DFT results

Within HSE06 on r2SCAN geometries, a Zn atom (bonded to 4 O; to 5 O without the defect; 2.58 Å from the defect) at an O vacancy (charge 0; the missing O was bonded to 1 In and 3 Zn; nearest metals In at 1.6 Å, Zn at 1.8 Å, Zn at 2.2 Å, Zn at 2.6 Å and In at 3.2 Å) in InGaZnO4 (amorphous) (remark: such values missed their lab check; a learned potential made the glass) is found to have a ⁶⁷Zn quadrupole coupling C_Q (eQV_zz/h) of -27.0 MHz.

tetragonal (P42/nmc) HfO2 (clamped to the polar phase's (101) plane at +3% biaxial strain, in its own lowest orientation) was studied in r2SCAN+rVV10 (remark: the tetragonal cell is distorted, and is tetragonal only on average), where its average Bader charge per Hf atom equals 2.73 e and its average Bader charge per O atom equals -1.37 e.